DFT results

Task: estimate the r2SCAN result for MnZnSe2 (P-3m1) (remark: doubtful: it includes the strain energy of another functional's geometry).
Answer: formation energy from the elements -0.7 eV per atom

Task: estimate the PBEsol+D3(BJ) result for GaAl3P3As (Cm, #8) (-1% equibiaxial strain in (001)).
Answer: m_e* 0.33 mₑ

Q: What does PBEsol give for M'-YTaO4 (P2/c, #13) ((001) in-plane biaxial strain of -3.6%, no out-of-plane cell relaxation)?
A: The m_e* is 1.72 mₑ.

Task: estimate the PET-OMat-S (machine-learned potential) result for BaCaMg4Sb4 (P2/m) (remark: without LO-TO splitting).
Answer: ω_max(Γ) 256 cm-1

Q: What does PET-OMAD-S (machine-learned potential) give for W3AlC2 (P63/mmc, #194)?
A: The cell volume per atom is 12 A^3/atom.

Q: What does PBE give for HfMo2N3 (C2/m, #12) (C2/m ordering, 50% unlike pairs) (remark: doubtful: it includes the strain energy of another functional's geometry)?
A: The formation energy from the elements is -0.8 eV per atom.

Q: What does PET-OMat-S (machine-learned potential) give for Si4C3Ge (P-4m2, #115)?
A: The Hill shear modulus is 80.88 GPa, the polycrystalline Young's modulus (Hill) is 206.1 GPa, the C11 is 257.7 GPa, the C12 is 61.14 GPa, the C13 is 121.1 GPa and the C33 is 258.4 GPa.

Q: What does PBE+D3(BJ) give for beta-InSe?
A: The lowest zone-centre optic mode frequency (negative when imaginary) is 17.28 cm-1.

Q: What does LDA give for WMo5 (P4/mmm, #123) (under uniaxial strain of -2.4% in the [001] direction)?
A: The density of states within about 0.2 eV of the Fermi energy is 0.583 states/eV per atom, the energy relative to the unstrained structure is 12.33 meV atom⁻¹ and the uniaxial normal stress (compression negative) is -11.01 GPa.

Task: estimate the PBE result for CsLiSO (P3m1).
Answer: density 2.981 g/cm^3, nearest-neighbor distance averaged over all atoms 2.164 Å, length of lattice vector a 4.843 Å, c-axis length 10.31 Å and average first-shell bond length around the Cs site 3.256 Å

Task: estimate the PBE result for Hg2BiCl (R3m, #160).
Answer: cell volume per atom 38 A^3/atom

Q: What does PET-OMat-S (machine-learned potential) give for Ni4SiGe3 (Cm, #8) (under uniaxial strain of -2.4% in the [100] direction)?
A: The cell volume per atom is 13 A^3/atom.

Task: estimate the PBEsol result for CeLiBi (F-43m, #216).
Answer: formation energy from the elements -0.4 eV per atom

Q: What does MACE-MPA-0+D3(BJ) (machine-learned potential) give for Ca4Bi2O (I4/mmm) (+3% uniaxial strain along [001])?
A: The energy relative to the unstrained structure is 4.881 meV atom⁻¹ and the uniaxial normal stress (compression negative) is 1.941 GPa.

Q: What does PBE give for Ag2PdSn (Pm, #6)?
A: The average distance from the Pd site to its 12 nearest neighbors is 2.947 Å.

Q: What does SevenNet-0 (machine-learned potential) give for CrFeZnTl (P4mm, #99) (remark: not the ground state)?
A: The cell volume per atom is 15 A^3/atom.